compound  space group  case  theory  remark  result
3C-SiC crystal (F-43m) with 3.0×10²¹ gallium atoms per cubic centimeter incorporated on 6.25% of its silicon sites  -  regularly spaced neutral dopants, constrained to the pristine r2SCAN cell, no SO coupling  DFT (r2SCAN)  not checked against measurements  ratio of free-hole concentration to dopant concentration 1
decomposition of adsorbed SiHN(C(CH₃)(NCH₃))(CH₃) to adsorbed SiN(C(CH₃)(NCH₃))(CH₃) and adsorbed H over Ru(0001)  -  -  optB88-vdW//rev-vdW-DF2  not checked against measurements  ΔrE for separately adsorbed species -0.08 eV
gaseous GeH2I  -  name: iodogermyl radical  PBE0-D3(BJ)//ωB97X-D3(BJ)  not checked against measurements; probably a little low, as the bonds to iodine come out too short  VEA 1.62 eV; anion vertical electron detachment energy (VEDE) 2.91 eV
wurtzite AlN(0001) sandwiched between short-circuited W-terminated WN(0001) electrodes  -  ferroelectric: 8 cation layers, single domain, electrodes: NiAs-type WN strained to the ferroelectric, interfaces: abrupt  r2SCAN+rVV10  not checked against measurements  P⊥(mid-film)/P⊥(bulk) 101 %
Ti_3/1T-HfS₂ (monolayer)  -  lowest-energy isomer identified, without surface reaction  DFT (PBEsol)  the same calculation in r2SCAN+rVV10 missed its lab check; a cluster changed between flat and heaped in this method  Eb/n relative to isolated adatoms (positive = attractive) -0.05 eV; energy cost of splitting off one atom as an isolated adatom -0.01 eV; formation energy per atom relative to the bulk metal 0.54 eV; cohesive energy per atom of the adsorbed cluster, including its bonding to the surface, vs. free atoms (positive = bound) 5.28 eV
amorphous HfO₂ with 6.7×10¹⁴ OH/cm²  -  trichloro(cyclopentadienyl)hafnium adsorbed, in-plane cell area 1.19 nm², pressure of the gas 10 Pa  transition-state theory on rev-vdW-DF2//r2SCAN+rVV10  not checked against measurements; one patch of a glass that a learned potential made  log10 θ_mol,eq (fractional, non-reactive) at 250 °C 0.0
P42/nmc tetragonal HfO₂, Sr on 6.25% of cation sites, compensating O vacancies on 3.12% of O sites  -  film constrained in plane to the (111) net of the polar phase, biaxially strained by 0%, own lowest-energy orientation, alloy modeled by one Hf₃₀Sr₂O₆₂ SQS  r2SCAN+rVV10  not checked against measurements; the tetragonal cell is distorted, and is tetragonal only on average  calculated electronic band gap (counting any defect levels) 4.72 eV
RuAl (ruthenium aluminide)  Pm3̄m  random distribution of Al on the Ru sublattice, defect-to-lattice-site ratio 6.1:100, corresponding to 12% of the ruthenium positions  r2SCAN on PBEsol geometries  -  estimated relative weight of Ru states in the Fermi-level PDOS 99 %; estimated relative weight of Al states in the Fermi-level PDOS 1 %
PCl₃/a-SiO₂ with 4.1 surface OH groups per nm²  -  associative (non-dissociative) adsorption at 0.69 nm⁻²  RPBE-D3//r2SCAN+rVV10  the same calculation in r2SCAN+rVV10 missed its lab check; one small patch, and a learned potential made the glass; the surface is metastable, as it has a lower form  Ead (negative values indicate attraction to the surface) -0.58 eV
the gas-phase reaction Zr(SiH3)Cl3 → Zr(SiH3)Cl2 + Cl  -  -  a collision-limit estimate on ωB97M-V//PBE0-D3(BJ)  not checked against measurements  upper bound on log10(k∞/s⁻¹) at 200 °C -37.0; upper bound on log10(k∞/s⁻¹) at 300 °C -27.4; upper bound on log10(k∞/s⁻¹) at 400 °C -20.7
reaction Hf(N(CH3)2)(NH3)* → Hf(N(CH3)2)(NH2)* + H* on Hf/N-terminated HfN(100)  -  -  r2SCAN+rVV10//rev-vdW-DF2  this method puts whole depositions too far uphill; the program warned about an electronic state  ΔrE for separately adsorbed species -2.05 eV
amorphous Si3N4 with 4.3 NH2 and 4.3 NH per nm²  -  surface Si atom (bonded to 4 N; 3.6 Å below the adsorbate-free surface's top heavy atom) beside intact adsorbed ZrCp(NMe2)3, coverage 0.86 per nm²  HSE06 ΔSCF on r2SCAN+rVV10 geometries  its lab check passed, but had no case like this; one small patch, and a learned potential made the glass; the surface is metastable, as it has a lower form; partly dissociated, with a bond stretched by over 18%; a bond of the surface opens  EB(Si 2p3/2) (adsorbate-free surface E_vac = 0, calibrated to one experimental line) 105.34 eV; Si 2p3/2 chemical shift referenced to the substrate's own Si 2p3/2 line 0.07 eV
Zn lattice-matched in-plane to an Ag(111) substrate  -  -  rev-vdW-DF2  the same calculation in r2SCAN+rVV10 missed its lab check on wetting  formation energy per atom of monolayer 1 relative to the unstrained bulk metal (negative = wetting) -0.04 eV; formation energy per atom of monolayer 2 relative to the unstrained bulk metal -0.02 eV; formation energy per atom of monolayer 3 relative to the unstrained bulk metal -0.01 eV; change in surface energy on adding the first monolayer, relative to the bulk metal -0.08 J/m^2; Eb per atom at 1 ML vs. free atoms (positive = bound) 1.14 eV; energy change per atom on swapping the first monolayer with the substrate's outermost layer -0.04 eV
clean Si₀.₅Ge₀.₅(001)-(2×1) at the in-plane lattice constant of Si (−2.0% strain)  -  reaction Al (adatom) + Si (top layer) → Al (top layer) + Si (adatom) (an adatom's exchange into the top layer), 2.36 nm² surface cell  transition-state theory on RPBE//r2SCAN+rVV10  not checked against measurements; one random arrangement of the alloy  log₁₀ of the first-order rate constant for barrier crossing at 400 °C, in s⁻¹ 5.2; log₁₀ of the first-order rate constant for barrier crossing at 600 °C, in s⁻¹ 7.0; log₁₀ of the first-order rate constant for barrier crossing at 800 °C, in s⁻¹ 8.2; log₁₀ of the first-order rate constant for barrier crossing at 1000 °C, in s⁻¹ 9.0
bare monoclinic ZrO₂(1̄11)  -  reaction Hf(NEtMe)4 → Hf(NEtMe)3* + NEtMe* (dissociative adsorption), 1.33 nm² surface cell  RPBE//r2SCAN+rVV10  r2SCAN+rVV10 missed its lab check on barriers; a lower path may exist; crowded by its periodic images  transition-state energy relative to the separated reactants 1.34 eV; Ea,rev 0.21 eV
gaseous Rh(Me-amd)  -  name: (N,N'-dimethylacetamidinato)rhodium  binary-encounter-Bethe (BEB) theory on Hartree-Fock orbitals with an ωB97M-V threshold  not checked against measurements; Hartree-Fock's electronic state may differ from DFT's; a ground state's spin is unsure  Maxwellian EII rate coefficient at kT_e = 2 eV 1.2e-15 m³/s; Maxwellian EII rate coefficient at kT_e = 3 eV 6.9e-15 m³/s; Maxwellian EII rate coefficient at kT_e = 5 eV 3.5e-14 m³/s; Maxwellian EII rate coefficient at kT_e = 10 eV 1.6e-13 m³/s
Cu (copper)  Fm3̄m  free-standing [110] NW (diameter 1.02 nm), 18-atom repeat unit, axial transport at 300 K  DFT (r2SCAN)  not checked against measurements  ballistic conductance Gb 11.6 G₀; ballistic conductance per unit cross-sectional area 1.11 ×10¹⁵ S/m²; ballistic conductance per unit area normalised by its bulk value 0.943; conductivity normalised by its bulk value at the same constant τ 0.821
isolated Be⁰–S⁰ atom pair  -  head-on approach along the lowest potential curve found, at the stated c.m. energy  scalar-relativistic MP2  not checked against measurements  apsis of the collision at 1 eV 1.322 Å; apsis of the collision at 3 eV 1.264 Å; apsis of the collision at 10 eV 1.131 Å; apsis of the collision at 30 eV 0.923 Å; apsis of the collision at 100 eV 0.633 Å; apsis of the collision at 300 eV 0.4327 Å
amorphous In-Ga-Zn oxide (In:Ga:Zn = 1:1:2)  -  O atom (bonded to 1 In and 3 Zn; 3.71 Å from the defect) at an O vacancy holding one H (charge -1; as H on metal; the missing O was bonded to 1 In, 1 Ga and 2 Zn; nearest metals Zn at 2.0 Å, Ga at 2.0 Å, In at 2.1 Å, Zn at 2.3 Å and Zn at 3.4 Å)  LAK on r2SCAN geometries  such values missed their lab check; a learned potential made the glass; it may ionize in a larger cell; metals trap two of the electrons, and in HSE06 such forms are almost never as stable as charge +1; the sign means little, as η is near 1  ¹⁷O quadrupolar coupling constant C_Q -2.03 MHz
[Zn(NCS)(H₂O)₅]⁺(aq)  -  octahedral, singlet, ligand bound by 1 N; ligand, in any protonation state: thiocyanate  B3LYP-D4/C-PCM with no outer waters  -  O–H bond length of the H with the most positive partial charge 0.971 Å; zero-point vibrational energy 345.4 kJ mol⁻¹; coordination number of the Zn center 6
the gas-phase abstraction Cu(iPr-amd) + H → Cu(CH3CH(CH3)NC(CH2)NCH(CH3)CH3) + H2  -  iPr-amd: N,N'-diisopropylacetamidinate  transition-state theory with Eckart tunneling on PW6B95-D3(BJ)//ωB97X-D3(BJ)  not checked against measurements  base-10 logarithm of the limiting high-pressure rate constant k∞ in cm³ molecule⁻¹ s⁻¹ at 100 °C -13.9; base-10 logarithm of the limiting high-pressure rate constant k∞ in cm³ molecule⁻¹ s⁻¹ at 200 °C -13.4; base-10 logarithm of the limiting high-pressure rate constant k∞ in cm³ molecule⁻¹ s⁻¹ at 300 °C -12.9; base-10 logarithm of the limiting high-pressure rate constant k∞ in cm³ molecule⁻¹ s⁻¹ at 400 °C -12.6
non-crystalline In–Ga–Zn oxide with [In]:[Ga]:[Zn] = 5:1:3  -  O atom (neighbours Ga at 1.90 Å (which has 5 O), Zn at 2.16 Å (4 O), In at 2.16 Å (5 O), Zn at 2.17 Å (5 O); 2.49 Å from the defect) at an O vacancy (charge +2; the missing O was bonded to 3 In and 1 Ga; nearest metals In at 2.3 Å, In at 2.3 Å, Ga at 2.5 Å, In at 2.6 Å and In at 3.4 Å), convolved with a 1 eV broadening function, energies calibrated on the observed peak of ZnO  r2SCAN with half a core hole  such values missed their lab check; a learned potential made the glass  O K-edge XANES onset energy at σ = 0.25 Mb 531.46 eV; normalized first moment of the O K-edge XAS spectrum over 528–548 eV 538.59 eV; O K-edge XAS peak position (1st of 2 peaks) 534.2 eV; energy position of oxygen K-edge XANES peak 2 of 2 541.2 eV
InGaZnO4  P2/m  vacancy of O, with its cations ordered, on the O site with 3 In + 1 Zn neighbours at a mean 2.12 Å, net spin 1 μB at charge +1 and 0 μB at charge 0, in a metastable form at charge 0  HISS  one charge is never the lowest (negative U); such values missed their lab check  vertical optical ionization energy, electron to the conduction band, initial charge state 0 2.25 eV; vertical emission energy for radiative hole capture at charge state 0 1.79 eV
substitutional F on the S site in freestanding 2H-MoS₂ monolayer  -  -  r2SCAN+rVV10  not checked against measurements  E_f (q = 0) relative to F₂ gas and α-S -0.65 eV
clean NiAl(110) slab  -  C atom (bonded to H and 2 O, and to Ni of the surface) of intact adsorbed HCOOH, adsorbed at a surface density of 1.08 × 10¹⁴ per cm²  PBEsol ΔSCF on r2SCAN+rVV10 geometries  its lab check passed, but had no case like this  binding energy Eb of the carbon 1s level with respect to the Fermi energy after calibration to one experimental line 286.24 eV
an adlayer of EtCp on Al/Co-terminated CoAl(110)  -  0.91 nm² cell  r2SCAN+rVV10//rev-vdW-DF2  not checked against measurements; the energy of spin polarization is rev-vdW-DF2's; the slab's lower magnetic state isn't used  integral formation energy per adsorbate at 4.4 nm⁻², CH₄(g)/H₂(g) references 6.89 eV
MoO(H2O)N adsorbed on Mo/N-terminated β-Mo2N(001)  -  -  RPBE//rev-vdW-DF2  the same calculation in rev-vdW-DF2 missed its lab check  formation energy taking Mo(s), NH₃(g), H₂O(g) and H₂(g) as the reference states -0.19 eV
La-for-Ru substitution in a metal-insulator-metal structure (Ru(0001) electrodes, amorphous SiO₂, 1.1 excess O per nm²)  -  1.2 Å from the outermost electrode layer at interface 1, site with 1 O + 9 Ru nearest neighbours, areal density 10.5×10¹³ cm⁻²  LAK  one site in one model; the defect moves or rebonds away from this site  Bader effective charge of the La atom (negative = electrons gained) 1.64 e
bare Al(111)  -  Cl atom (bonded to Al of the surface) of the adsorbed product of the step MoO2Cl2 → MoO2Cl* + Cl*, coverage 0.91 per nm²  r2SCAN+rVV10  not fully relaxed in its magnetic state; the product may have lower forms  Cl–Al bond length to the surface 2.21 Å; z − z(top heavy atom of the adsorbate-free surface) 2.5 Å
reaction chain-C6* → CCCCC* + C* on Co/Si-terminated CoSi(100)  -  chain-C6: a chain of bare carbon atoms  rev-vdW-DF2  not checked against measurements; the surface itself rearranges  ΔrE for separately adsorbed species 0.93 eV
amorphous-phase Ga₂O₃  -  O atom (neighbours Ga at 1.84 Å (which has 4 O), Ga at 1.90 Å (5 O), Ga at 1.91 Å (5 O); 3.94 Å from the defect) at an O vacancy holding two H (charge 0; as two H on metals; the missing O was bonded to 3 Ga; nearest metals Ga at 1.7 Å, Ga at 1.9 Å, Ga at 2.1 Å, Ga at 2.9 Å and Ga at 3.2 Å)  HSE06 ΔSCF on r2SCAN geometries  not checked against measurements; a learned potential made the glass  O 1s core-level binding energy shift relative to the O average in the defect-free film 0.26 eV
homogeneous gas reaction in which PtCl₂(CO) oxidatively adds H₂O to afford PtH(OH)Cl₂(CO)  -  -  transition-state theory with Eckart tunneling on r2SCAN-D4//ωB97X-D3(BJ)  the same calculation in ωB97M-V missed its lab check on rates; may be far slower at low pressure; the pair may be trapped as a complex  base-10 logarithm of the limiting high-pressure rate constant k∞ in cm³ molecule⁻¹ s⁻¹ at 100 °C -22.1; base-10 logarithm of the limiting high-pressure rate constant k∞ in cm³ molecule⁻¹ s⁻¹ at 200 °C -20.3; base-10 logarithm of the limiting high-pressure rate constant k∞ in cm³ molecule⁻¹ s⁻¹ at 300 °C -19.0; base-10 logarithm of the limiting high-pressure rate constant k∞ in cm³ molecule⁻¹ s⁻¹ at 400 °C -18.1